Computed values

## Cr₃In (Pm3̄n, #223)
BEEF-vdW results
volume: 13.8 Å³/atom

## InB₃P₂Sb₂ (Cmm2, #35)
MACE-MPA-0 (machine-learned potential) results
remark: doubtful: it relaxed to a cell whose proportions differ from the given one's by over 8%
energy of formation: 0.24 eV/atom